We ran DFT-r2SCAN on ZrMnGe (space group P-62m) and found that its Curie temperature is 466 K, its mean field temperature is 749 K, its Curie Weiss temperature is 749 K, its magnon bandwidth is 269 meV, its spin wave stiffness is 494 meV Å² and its exchange stiffness is 11 pJ/m.
When gold-197 Mössbauer spectra of YCuAuGe₂ (space group I-4m2, no. 119) is calculated with DFT-r2SCAN, the quadrupole splitting (Au) is -0.75 mm/s, the field gradient Vzz (Au) is -7.09 ×10²¹ V/m² and the field gradient's asymmetry (Au) is 0.00.
When Wᵢ in fluorite CeO₂ (under the most favorable growth conditions for the defect) is calculated with r²SCAN with HSE06 band edges (remark: further charges may be stable), the formation energy with Fermi level in mid gap is -0.66 eV.
When EuAuGe (space group Imm2, no. 44) is calculated with r²SCAN+U, the Curie Weiss temperature is 47 K.
When Er_Hf in HfSnO₄ (space group Cmmm, no. 65) (under the most favorable growth conditions for the defect) is calculated with r²SCAN with HSE06 band edges (remark: further charges may be stable), the formation energy with Fermi level in mid gap is 0.81 eV.
We ran r²SCAN+rVV10 on SiOF₂ (space group P2₁, no. 4) and found that its rms displacement along one axis at 298 K (Si) is 0.139 Å, its rms displacement along one axis at 298 K (O) is 0.170 Å and its rms displacement along one axis at 298 K (F) is 0.189 Å.
We ran a learned potential on amorphous Sb16Se84 (remark: the network and its density may be an artifact of the potential) and found that its mean coordination is 2.186.
We ran r²SCAN+rVV10 on Ba₆Pd₂Ga (space group Fmmm, no. 69) and found that its field gradient Vzz (Ga) is -1.11 ×10²¹ V/m² and its field gradient's asymmetry (Ga) is 0.98.
We ran HSE06+SOC on Bi₂Ge₃Te₆ (space group R-3m, no. 166) and found that its undoped Seebeck coefficient (600 K) is 156 μV/K and its undoped Seebeck coefficient (900 K) is 114 μV/K.
We ran DFT-r2SCAN on gold-197 Mössbauer spectra of SrAuZn (space group C2/m, no. 12) and found that its quadrupole splitting (Au) is 1.25 mm/s, its field gradient Vzz (Au) is 11.4 ×10²¹ V/m² and its field gradient's asymmetry (Au) is 0.46.
We ran HSE06 with a spin-orbit shift on MgPSe₃/BiTeBr bilayer and found that its calculated lower sheet's gap is 1.226 eV and its calculated upper sheet's gap is 3.039 eV.
We ran DFT-r2SCAN on the 193Ir Mössbauer spectrum of Rh4IrCu (space group C2/m) and found that its quadrupole splitting (Ir) is 0.62 mm/s, its field gradient Vzz (Ir) is 3.99 ×10²¹ V/m² and its field gradient's asymmetry (Ir) is 0.05.
We ran r²SCAN+rVV10 on antimony-121 Mössbauer spectra of SrSbTe₂F (space group P4/nmm, no. 129) and found that its quadrupole coupling (Sb) is 2.87 mm/s, its field gradient Vzz (Sb) is -6.54 ×10²¹ V/m² and its field gradient's asymmetry (Sb) is 0.00.
We ran r²SCAN+SOC on MoFeNiIr (space group I-4m2, no. 119) and found that its magnetic anisotropy constant is -0.031 MJ/m³ and its magnetic anisotropy energy is -0.010 meV per magnetic atom.
When Y(0001) on LiTaO3(11−20) (lithium niobate structure) is calculated with r²SCAN+rVV10 (remark: this method failed its lab check), the work of separation is 2.11 J/m², the work of adhesion (at most twice the metal's surface energy) is 2.11 J/m² and the contact angle is 42 degrees.
We ran r²SCAN+rVV10 on Ia-3 Sc₂O₃(100)/Pnma Sr₃GeO(010) and found that its work of separation is 1.56 J/m² and its interface dipole is 1.39 eV.
We ran r²SCAN+rVV10 on the monolayer GeSe/Pt(110) interface (remark: the sheet didn't stay whole) and found that its spacing is 1.655 Å.
When Ba3V2S7 (space group P63) is calculated with r²SCAN+rVV10, the rms displacement along one axis at 298 K (Ba) is 0.122 Å, the rms displacement along one axis at 298 K (V) is 0.097 Å and the rms displacement along one axis at 298 K (S) is 0.117 Å.
We ran r²SCAN with HSE06 band edges on Bi on Ge's site in Bi2GeO5 (space group Cmc21) (in the growth that favours it most) and found that its formation energy with Fermi level in mid gap is 1.17 eV.
We ran r²SCAN with HSE06 band edges on V on Cu's site in ilmenite-type CuVO3 (space group R-3) (in the growth that favours it most) (remark: further charges may be stable) and found that its formation energy with Fermi level in mid gap is 0.53 eV.
When CsZnBP₂O₈ (space group P-1, no. 2) (at a temperature of 300 K) is calculated with DFT-r2SCAN, the four phonon percent of heat carrying phonons scattering is 8 and the tunnelling percent of conductivity is 23.
When Ni_Hf in orthorhombic-I HfO₂ is calculated with r²SCAN with HSE06 band edges (remark: further charges may be stable), the transition level above valence band (+4/+3) is 0.54 eV.
When AgCuIrF₆ (space group P4₂nm, no. 102) is calculated with DFT-r2SCAN, the field gradient Vzz (Ir) is -12.4 ×10²¹ V/m², the field gradient's asymmetry (Ir) is 0.70, the quadrupole coupling size (Ir) is 245 MHz and the highest NQR line (Ir) is 132 MHz.
When iridium-193 Mössbauer spectra of Ba₂NiIrSi₂ (space group P-4m2, no. 115) is calculated with r²SCAN+rVV10, the quadrupole splitting (Ir) is -0.62 mm/s, the field gradient Vzz (Ir) is -4.05 ×10²¹ V/m² and the field gradient's asymmetry (Ir) is 0.00.
We ran DFT-r2SCAN on AgCu₄F₇ (space group Imm2, no. 44) and found that its rms displacement at 298 K (Ag, a) is 0.129 Å, its rms displacement at 298 K (Ag, b) is 0.228 Å, its rms displacement at 298 K (Ag, c) is 0.146 Å, its rms displacement at 298 K (Cu, a) is 0.115 Å, its rms displacement at 298 K (Cu, b) is 0.107 Å and its rms displacement at 298 K (Cu, c) is 0.123 Å.
When Ta_U in Li₄UO₅ (space group I4/m, no. 87) (under the most favorable growth conditions for the defect) is calculated with r²SCAN with HSE06 band edges, the formation energy with Fermi level in mid gap is 0.51 eV.
We ran DFT-r2SCAN on Er₃Al₅O₁₂ (space group Ia-3d, no. 230) (at a temperature of 600 K) and found that its lattice thermal conductivity in 100 nm grains is 3.0 W/(m K), its isochoric heat capacity is 3.51 MJ/(m³ K), its heat capacity weighted anharmonic linewidth percent of frequency is 3.0 and its cubic forces at classical thermal displacements percent of harmonic is 18.
We ran r²SCAN+SOC on Ti₂CoGa₃ (space group P6₃/mmc, no. 194) and found that its magnetic anisotropy constant is 0.14 MJ/m³, its magnetic anisotropy energy is 0.025 meV per magnetic atom, its magnetic anisotropy field is 0.93 T, its magnetic hardness parameter is 1.12 and its bound on the energy product is 28 kJ/m³.
We ran r²SCAN+rVV10 on Gd₆IrI₁₀ (space group P-1, no. 2) and found that its field gradient Vzz (Ir) is 42.1 ×10²¹ V/m², its field gradient's asymmetry (Ir) is 0.39, its quadrupole coupling size (Ir) is 830 MHz and its highest NQR line (Ir) is 425 MHz.
We ran r²SCAN+rVV10 on the 197Au Mössbauer spectrum of C6H16AuBF4N4 (space group C2/c) and found that its quadrupole splitting (Au) is -10.28 mm/s, its field gradient Vzz (Au) is -96.8 ×10²¹ V/m² and its field gradient's asymmetry (Au) is 0.07.
We ran HSE06+SOC on Sr4CaTe5 (space group I4/mmm) and found that its undoped Seebeck coefficient with scattering by density of states (900 K) is -249 μV/K.
When iridium-193 Mössbauer spectra of CaIr₂In₃ (space group Cmcm, no. 63) is calculated with DFT-r2SCAN, the quadrupole splitting (Ir) is -2.86 mm/s, the field gradient Vzz (Ir) is -18.4 ×10²¹ V/m² and the field gradient's asymmetry (Ir) is 0.18.